compound; space group; system; theory; calculated smallest direct gap [eV]; experiment
rhombohedral Pt2CsSe3; R-3m; (0001) plane strained biaxially by +0.5%; HSE06@PBE; 1.669; -
orthorhombic MoWO6; Amm2; -; r2SCAN+rVV10; 1.211; -
Sb2STe2; R3m; -; HSE06@PBE; 0.643; -
WS2; -; free-standing 2D crystal, biaxial in-plane strain ε = +1%; DFT-PBEsol; 1.792; -
Cd3HgTe4; P-43m; at 4 GPa; DFT (LDA); 0.436; Cd0.75Hg0.25Te (alloy, F-43m): optical gap 1.15 eV (film, electrodeposited as x = 0.72, annealed at 300 C with Hg loss, optical absorption)
rutile MgF2; -; (001) plane strained biaxially by +3%; HSE06@PBE; 8.897; unstrained MgF2 (P42/mnm): optical gap 11.8 eV (single crystal, approximate one-photon absorption edge)
SnO2; P6222; -; DFT-r2SCAN; 2.676; SnO2 (P42/mnm): band gap 3.5 eV (n-type electrode)
Zn2Cl3Br; P-6m2; -; GW (G₀W₀@PBE); 2.845; -
monoclinic AlB2N3; C2/m; under 1.5 GPa pressure; r2SCAN+rVV10; 3.549; -
monoclinic SnSi3O8; C2/m; -; DFT-HSE06; 5.315; -
monoclinic BiPO5; Cc; -; HSE06@PBE; 3.526; -
cubic NaI; Pm-3m; -; GW (G₀W₀@PBEsol); 4.621; NaI (rock salt, Fm-3m): band gap 5.9 eV (mostly low-temperature values)